DFT results

PET-OMat-S (machine-learned potential) run on manganese bismuth (MnBi) (space group P6₃/mmc), (112̄0) in-plane biaxial strain of -0.75% finished: energy relative to the unstrained structure = 0.767 meV/atom, average in-plane stress (tensile positive) = -0.689 GPa
GGA-PBEsol run on B3 beryllium selenide, -3.6% axial strain in the [111] direction finished: energy relative to the unstrained structure = 11.60 meV/atom, stress along the uniaxial loading direction (positive for tension) = -5.931 GPa
PET-OMat-S (machine-learned potential) run on SnSi₉C₂ (space group Cm), -2% axial strain in the [010] direction finished: energy relative to the unstrained structure = 2.844 meV/atom, stress along the uniaxial loading direction (positive for tension) = -2.563 GPa
GGA-PBE run on Pb2SSe (space group R-3m), +1.5% shear strain between [1-100] and [0001] finished: energy relative to the unstrained structure = 0.867 meV/atom, σ_shear = 0.633 GPa
PBE+D3(BJ) run on Nb₄S₅Se₃ (space group P3m1), (0001) in-plane biaxial strain of +3%, no out-of-plane cell relaxation finished: energy relative to the unstrained structure = 22.81 meV/atom, average in-plane stress (tensile positive) = 6.021 GPa
Vashishta (force field) run on 15R-SiC (space group R3m), +1.2% biaxial strain in the (0001) plane finished: energy relative to the unstrained structure = 4.070 meV/atom, average in-plane stress (tensile positive) = 5.142 GPa
PET-OMAD-S (machine-learned potential) run on Li₂PdP₂O₇ (space group Imma), +2.25% axial strain in the [100] direction finished: energy relative to the unstrained structure = 0.445 meV/atom, stress along the uniaxial loading direction (positive for tension) = 0.492 GPa
MACE-MPA-0 (machine-learned potential) run on Zr₃Ta₃Mo₂Si₄ (space group Amm2), under +2.4% shear between [100] and [001] finished: energy relative to the unstrained structure = 3.337 meV/atom, σ_shear = 2.663 GPa